DFT results

Compound, Space group, Theory, Remark, Theoretical band gap [eV], experiment
AlN, "P-6m2, #187", PBEsol, doubtful: the gap is so narrow that the bands may be crossed or inverted, 0.04, "AlN (2H, P63mc): band gap = 6.2 eV (300 K)"